Calculated properties

La2PdPt3Ge4 (space group P-4m2) by DFT-r2SCAN → magnitude of the Pd quadrupole coupling constant 58.5 MHz, maximum palladium nuclear quadrupole resonance (NQR) frequency 17.6 MHz
monoclinic NbTe2 by r2SCAN+rVV10 → unscreened Drude plasma energy 2.10 eV, minimum principal-axis bare plasma energy ħω_p,min 1.21 eV, first (lowest) plasmon energy 19.30 eV, total solar absorptance of an opaque surface 55 %, visible transmittance T_vis at a film thickness of 10 nm 35 %, width of the photon-energy range with hyperbolic dispersion 0.00 eV
YAgHfS4 (space group Imma) by r2SCAN shifted to the HSE06 gap → n(0) 2.59, high-frequency relative permittivity 6.69, 589 nm refractive index 2.88, double refraction at long wavelengths 0.043, birefringence Δn at 589 nm 0.017, photon energy at which the direct absorption coefficient reaches 1 μm⁻¹ 1.97 eV
CaPbMnCl6 (space group P-31c) by r2SCAN+U+rVV10 → density of states effective mass for electrons 1.5 m_0, 300 K effective density of conduction-band states NC 4.6e+19 per cm³, energy offset of the next same-spin conduction band 0.15 eV, hole effective mass 3.0 m_0, DOS effective mass m*_DOS (holes) 3.8 m_0, effective valence band density of states (300 K) 1.9e+20 per cm³
TlCaGeBr5 (space group C2/c) by r2SCAN+rVV10 → ΔE_hull 66 meV per atom, cohesive energy Ec 3.27 eV/atom, calculated density 4.35 g/cm³, formation energy with SOC -1.240 eV/atom
PbPaCl6 (space group P-31c) by r2SCAN+rVV10 → cell volume per atom 30.2 Å³ per atom
Y2MgIn (space group P4/mmm) by DFT-r2SCAN → electric field gradient (EFG) Vzz at indium nuclei 2.31 ×10²¹ V/m², In-site field-gradient asymmetry parameter 0.00, magnitude of the In quadrupole coupling constant 43.2 MHz, maximum indium nuclear quadrupole resonance (NQR) frequency 7.20 MHz
Sr2(C2HO4)2(C2O4)·2H2O (space group P21/c) by r2SCAN+rVV10 → electron effective mass at 4° from [10−1] 1.6 m_0, electron effective mass at 19° from [101] 4.8 m_0
Y3Co8Ga (space group R3m) by DFT-r2SCAN → average Bader volume per Y atom 14.1 Å³, average Bader volume per Co atom 14.8 Å³, average Bader volume per Ga atom 16.9 Å³
Ni3OF5 (space group P1) by r2SCAN+U → pressure derivative of the band gap -32.4 meV/GPa, theoretical bandgap volume deformation potential αV 3.94 eV, theoretical derivative of the smallest direct gap with respect to ln V 3.92 eV, d ln μ/d ln V of the magnetic moment μ 0.04, bulk modulus B 122 GPa
Ag3GaAl2 (space group P2_1/m) by DFT-r2SCAN → width of the photon-energy range with hyperbolic dispersion 0.00 eV, average interband contribution to Im(ε) in the 800–2500 nm range 61
Sc2Ni3P4 (space group P-4m2) by DFT-r2SCAN → electric field gradient (EFG) Vzz at scandium nuclei -0.50 ×10²¹ V/m², Sc-site field-gradient asymmetry parameter 0.88, magnitude of the Sc quadrupole coupling constant 2.64 MHz, maximum scandium nuclear quadrupole resonance (NQR) frequency 0.518 MHz